Calculated properties

We ran DFT-PBEsol on Nb2AlN (space group P63/mmc, no. 194) and found that its lowest optical phonon at the zone centre (negative if imaginary) is 85.67 cm⁻¹.
When TaCu5 (space group C2/m, no. 12) is calculated with DFT-PBEsol, the lowest optical phonon at the zone centre (negative if imaginary) is 83.22 cm⁻¹.
When AuCuSb (space group F-43m, no. 216) is calculated with DFT-PBEsol, the lowest optical phonon at the zone centre (negative if imaginary) is 100.6 cm⁻¹.
When Lu5BiSe4 (space group Immm) is calculated with PET-OMat-S (machine-learned potential), the lowest optical phonon at the zone centre (negative if imaginary) is 24.26 cm⁻¹.
When Fe2Co4AlIn (space group P4/nmm, no. 129) is calculated with SevenNet-l3i5 (machine-learned potential), the lowest optical phonon at the zone centre (negative if imaginary) is 75.29 cm⁻¹.
We ran DFT-HSE06 on Sc2SnSb (space group Cmcm, no. 63) and found that its lowest optical phonon at the zone centre (negative if imaginary) is 40.91 cm⁻¹.
When CaAg6Ge2 (space group P4/mmm, no. 123) is calculated with DFT-PBEsol, the lowest optical phonon at the zone centre (negative if imaginary) is 62.44 cm⁻¹.
When L12 PtCo3 (in the unit cell of PtCu3) is calculated with DFT-PBEsol, the lowest optical phonon at the zone centre (negative if imaginary) is 91.15 cm⁻¹.
When Y2PtZn (space group P4/mmm, no. 123) is calculated with WC, the lowest optical phonon at the zone centre (negative if imaginary) is 82.66 cm⁻¹.
We ran MACE-MPA-0 (machine-learned potential) on Sr3BiO6 (space group R-3, no. 148) and found that its lowest optical phonon at the zone centre (negative if imaginary) is 88.52 cm⁻¹.
When CaCdGa3 (space group I-4m2, no. 119) is calculated with PET-MAD-S 1.6 (machine-learned potential), the lowest optical phonon at the zone centre (negative if imaginary) is 55.20 cm⁻¹.
When AuCd2InS4 (space group I-42m, no. 121) is calculated with DFT-PBEsol, the lowest optical phonon at the zone centre (negative if imaginary) is 13.97 cm⁻¹.
We ran DFT-PBEsol on Hf2TaWCr8 (space group P-4m2, no. 115) and found that its lowest optical phonon at the zone centre (negative if imaginary) is 108.2 cm⁻¹.
We ran SevenNet-0 (machine-learned potential) on YNiCu (space group Pmma, no. 51) (remark: doubtful: it relaxed to a cell whose proportions differ from the given one's by over 8%) and found that its lowest optical phonon at the zone centre (negative if imaginary) is 55.34 cm⁻¹.
We ran MACE-MPA-0 (machine-learned potential) on PdAg2O (space group Cmcm, no. 63) and found that its lowest optical phonon at the zone centre (negative if imaginary) is 42.77 cm⁻¹.
When Pd2InSn (space group P4/mmm, no. 123) is calculated with DFT-PBEsol, the lowest optical phonon at the zone centre (negative if imaginary) is 27.46 cm⁻¹.